Within rev-vdW-DF2, the reaction Ir(acac)2* → Ir(CH3C(O)CHC(CH2)O)(acac)* + H* on Al/Ir-terminated IrAl(110) (acac: acetylacetonate) (remark: this method puts whole depositions too far uphill) is found to have a Δ<sub>r</sub>E for separately adsorbed species of -0.57 eV.